Calculated properties

| formula | space group | method | density of states N(E) averaged over approximately EF ± 0.4 eV [states/eV per atom] |
|---|---|---|---|
| tetragonal Al2PAs | P4/mmm | vdW-DF3-opt2 | 0.354 |